Within r2SCAN, a beryllium-on-aluminum substitution paired with a boron-on-aluminum substitution in aluminum nitride (AlN) (charge state 0, C1 symmetry) is found to have a ⟨d(B–N)⟩ over 3 N neighbors of the defect B of 1.639 Å, a ⟨d(Be–N)⟩ over 3 N neighbors of the defect Be of 1.706 Å and a total spin moment m_spin of 1 μB.